Simulation summary

PBEsol predicts that FeB-type MnB [Pnma] (at 4.5 GPa) has a distance from boron to the furthest atom in its first coordination sphere of 1.792 Å and a volumetric change of -1.563 %.
PBEsol gives InBAsSb [Pmm2] (-1% biaxial strain in the (001) plane) a distance from boron to the furthest atom in its first coordination sphere of 2.055 Å and a strain perpendicular to the (001) plane of 1.094 %.